[the study of doping limits (r2SCAN, against HSE06's band edges)] KPrMo2O8 [C2/c]: n-type doping limit below the conduction-band bottom = 0.16 eV, p-type doping limit above the valence-band top = 1.84 eV
[the study of doping limits (r2SCAN, against HSE06's band edges)] Cu2ZnSiS4 [Pmn21]: n-type doping limit below the conduction-band bottom = 1.50 eV, p-type doping limit above the valence-band top = 0.14 eV, higher doping limit = 1.50 eV